Simulation summary

compound, symmetry, system, method, remark, result
Ge5Si3, Pmm2, "+1.5% uniaxial strain along [100], other dimensions held", PBEsol, -, E_strain 2.357 meV per atom; uniaxial tensile stress (negative in compression) 2.300 GPa
rhombohedral bismuth, -, +4.5% shear strain between [0001] and [11-20], r2SCAN, "doubtful: the average over energy may be far from the value at the Fermi level itself, and can even change the other way", "near-Fermi-level density of states (DOS, window half-width ≈ 0.2 eV) 0.071 states/eV per atom"
HZO, P-4m2, -, r2SCAN, -, atomic volume 11.1 Å³ per atom
MgZn5S6, P3m1, -, PBE, -, hole effective mass (harmonic mean over directions) 0.479 mₑ